1. β-Si3N4, Ti(i), charge 0, spin 1, about Ci symmetry, nucleus: N with 3 Si at 1.73 Å, 3.31 Å from the atom with the most spin, mean of 2 alike: PBEsol on HSE06 geometries (remark: this charge is never the stable one) a_iso(¹⁴N) 3.56 MHz, dipolar hyperfine coupling T of ¹⁴N (A∥ = A_iso + 2T) 0.37 MHz, ¹⁴N quadrupole coupling constant e²qQ/h -2.13 MHz, Voronoi spin population of the atom 0.030 electrons